moissanite-6H (carborundum), (21$\bar{3}$0) facet by r²SCAN → surface energy per unit area 3.30 J m-2 [measured: SiC (phase not stated): mean surface energy 2.8 J/m² (ceramic)]
(10$\bar{1}$2) NiAs-type vanadium monophosphide surface by r²SCAN+rVV10 → surface energy per unit area 2.26 J m-2
(100) LaNa$_3$O$_3$ surface in No. 221 by r²SCAN+rVV10 → surface energy per unit area 0.60 J m-2
(0001) AlGaFe$_3$ surface in No. 166 by r²SCAN → surface energy per unit area 1.57 J m-2